Simulation summary

Formula & Symmetry & System & Theory & Theoretical band gap [eV] & lab value \\
\hline
V-Mo-W-Ni compound V₈Mo₃WNi₄ & I4/mmm, No. 139 & - & HSE06 & 0.00 & - \\
ScCoH3 & Cmcm & - & PBEsol & 0.00 & - \\
potassium lanthanum fluoride K₃LaF₆ & C2/m, No. 12 & (0 1 0) face, film thickness 13.3 Å & HSE06 & 7.15 & - \\
TaGeSb & P4/nmm, No. 129 & - & HISS+SOC & 0.00 & - \\
NaBaAgSnSe₄ & I4̄, No. 82 & - & PBEsol & 0.63 & - \\
Ca₄GeTe₃S₂ & P1, No. 1 & - & LDA & 1.38 & - \\
La-Au-Ag compound La₃AuAg₃ & Imm2, No. 44 & (1 0 0) face, film thickness 9.3 Å & optPBE-vdW & 0.00 & - \\
IrPdZnSn & I-4m2 & (100) surface, 8.3 Å film & LDA & 0.00 & - \\
InGeTe₃ & R3̄, No. 148 & two-dimensional (2D) nanosheet, 1 monolayer & r2SCAN+D3(BJ) & 1.28 & - \\
indium gallium oxide InGaO₃ & Cmc2₁, No. 36 & - & DD-r2SCANH & 4.12 & InGaO3 (β-Ga2O3 type, C2/m): band gap 3.3 eV (approximate) \\
mercury arsenide HgAs₂ & P3̄m1, No. 164 & (112̄0) face, film thickness 5.5 Å & PBEsol & 0.00 & - \\
Ta-V-W compound Ta₂VW₃ & P4/mmm, No. 123 & (1 1 0) face, film thickness 8.9 Å & HSE06 & 0.00 & - \\
Pt-Cu-Ag compound Pt₈Cu₃Ag & P4̄m2, No. 115 & - & PBEsol & 0.00 & - \\
Ca-Mg-Pd compound CaMgPd & Pnma, No. 62 & - & HSE06 & 0.00 & - \\
Cd₂GeSiP₄ & I4̄, No. 82 & - & HSE06 & 2.13 & - \\
hafnium ruthenium silicide Hf₂RuSi₂ & P4/mbm, No. 127 & (1 0 0) face, film thickness 9.4 Å & PBEsol & 0.00 & - \\